CV2 (P-3m1, no. 164) by r²SCAN → lattice constant a 2.877 Å, lattice constant c 4.502 Å, density 5.861 g/cm³, mean distance to the nearest neighbour 2.017 Å, shortest distance from V to its first shell of neighbours 2.017 Å, longest distance from V to its first shell of neighbours 2.017 Å; vs experiment: a = 2.9, c = 4.587 Å (Mo2C type), density 5.75 g/cm³ (Mo2C type, x-ray)